Calculated properties

compound, space group, system, functional, remark, result
SnMg4SiO8, "P3m1, #156", -, DFT-PBEsol, -, bulk modulus 109 GPa
Li4Fe3NiO8, R-3m, "-3.6% biaxial strain in the (0001) plane, other dimensions held", PET-OMat-S (machine-learned potential), -, "energy relative to the unstrained cell 21.12 meV/atom; mean in-plane stress, positive in tension -6.952 GPa"
ThC12, "Fm-3m, #225", -, DFT-PBEsol, -, volume 7.3 Å³/atom
BaCaHf2O6, Pmm2, -, DFT-r2SCAN, -, electron effective mass 0.62 m_e
Au2Rb2I3Cl3, "Fmm2, #42", -, DFT-PBE, -, hole mass (harmonic mean over directions) 0.174 m_e
Mn2OS, "R-3m, #166", "collinear AFM, moments changing sign from one (10-11) plane to the next", DFT (LDA), -, largest spin moment on one atom 4.253 μB; energy relative to the ferromagnetic start -129.7 meV per Mn atom
AlGaN2, "P3m1, #156", "+2% (11-20) biaxial strain, out-of-plane dimension fixed", DFT-PBEsol, -, "energy relative to the unstrained cell 12.17 meV/atom; mean in-plane stress, positive in tension 8.734 GPa"
NbTaO5, "Pmc21, #26", -, DFT-PBEsol, -, volume 17.3 Å³/atom
La2Cu2Mg, P4/mbm, -, DFT-PBE, -, computed band gap 0.00 eV
BiIn, "P4/nmm, #129", "+1.5% (001) biaxial strain, out-of-plane dimension fixed", DFT (LDA), -, density of states within about 0.2 eV of the Fermi level 0.302 states/eV per atom
Co3FeB4, "Pm, #6", under uniaxial strain of +0.5% in the [001] direction, DFT-PBE, -, longest distance from B to its first shell of neighbours 1.830 Å; mean transverse strain -0.153 %
MoWS3Te, "P3m1, #156", shear strain of +0.75% between the [1-100] and [0001] directions, DFT (LDA), doubtful, electron effective mass 0.57 m_e
Pb3AsPO8, R3m, -, DFT (LDA), -, computed band gap 3.06 eV
In2CdSiO6, "P-6m2, #187", -, DFT-PBEsol, -, lattice constant a 3.460 Å; lattice constant c 12.27 Å; density 6.083 g/cm³; mean distance to the nearest neighbour 1.941 Å
Mg2Pb3S4Se, Imm2, -, DFT-PBEsol, -, lattice constant a 3.958 Å; lattice constant b 5.783 Å; lattice constant c 20.26 Å; density 6.282 g/cm³; mean distance to the nearest neighbour 2.739 Å; shortest distance from Pb to its first shell of neighbours 2.810 Å
SnZrTi2O8, "I-4, #82", under uniaxial strain of +1.2% in the [001] direction, DFT-PBEsol, -, mean transverse strain -0.230 %
Al2ScN3, "P63mc, #186", shear strain of +1.12% between the [1-100] and [11-20] directions, DFT-PBE, -, computed band gap 3.25 eV
GaIn2Sb3, "P3m1, #156", -, PET-OMat-S+D3(BJ) (machine-learned potential), -, bulk modulus 44 GPa
PbCdLi2, "Fm-3m, #225", -, DFT-r2SCAN, -, formation energy -0.29 eV/atom
AlGa2N3, "P3m1, #156", -, DFT-PBEsol, without LO-TO splitting, highest zone-center phonon 746 cm-1
InAlN2, P3m1, -, DFT-PBE, without LO-TO splitting, highest zone-center phonon 691 cm-1
ZnCdS2, "P3m1, #156", under biaxial strain of -1.2% in the (10-10) plane, mBJ, -, electron effective mass 0.30 m_e
Pb3S2Se, P-3m1, -, DFT-PBEsol, -, lowest optical phonon at the zone centre (negative if imaginary) 45.58 cm⁻¹
YGa3Al4N8, Pm, -, DFT-PBEsol, -, density 4.625 g/cm³; mean distance to the nearest neighbour 1.921 Å; lattice constant a 5.575 Å; lattice constant b 3.217 Å; lattice constant c 10.37 Å; β of the conventional cell 90.70 °